{"compound": "monoclinic HfO2", "space_group": "#14", "system": "Si(Hf)-Sc(Hf) associate", "method": "HSE06", "remark": "the host may rearrange around Sc_Hf–Si_Hf(+1)", "net spin moment (charge +1) [μB]": 2}